Computed values

When Ca2AgSn (Amm2) (uniaxially strained by -2.4% along [001]) is calculated with DFT (PBE), the DOS near EF (about ±0.2 eV) is 0.570 states/eV per atom.
We ran Tersoff (force field) on 8H-SiC (+1.5% biaxial strain parallel to (0001)) and found that its E(ε) − E(0) is 8.372 meV/atom and its direction-averaged in-plane stress σip (positive for tension) is 8.389 GPa.
When Sc3AlIn2N6 (C2/m) is calculated with DFT-LDA, the ρ is 5.997 g/cc, the average nearest-neighbor distance is 2.151 Å, the unit cell dimension a is 9.954 Å, the unit cell dimension b is 4.442 Å, the c-axis length is 6.289 Å and the lattice angle β of the conventional cell is 108.7 deg.
When Ti3NiSi4 (Pm) is calculated with r2SCAN meta-GGA, the DOS near EF (about ±0.2 eV) is 0.539 states/eV per atom.
We ran PET-OMAD-S (machine-learned potential) on Sc4InAlN6 (Cm) and found that its lowest zone-center optical phonon frequency (negative if imaginary) is 133.7 1/cm.
We ran LAK on ZnHfP2 (R3m) and found that its volume is 23.6 Å^3/atom.
We ran DFT (PBE) on Sr2TiPbO6 (P4/mmm) (remark: without LO-TO splitting) and found that its highest Γ-point phonon frequency is 729 1/cm.
We ran WC on CoPt3AgCd3 (P4mm) and found that its DOS near EF (about ±0.2 eV) is 0.795 states/eV per atom, its spin polarization P close to the Fermi level is -56.82 % and its maximum site-projected spin moment is 1.608 μ_B.